Calculated properties

formula & symmetry & theory & energy separation ΔE to the next valence band [eV] \\
\hline
orthorhombic ordered Sn₀.₇₅Ge₀.₂₅Se & Pmn2₁ & r2SCAN+rVV10 & 0.00 \\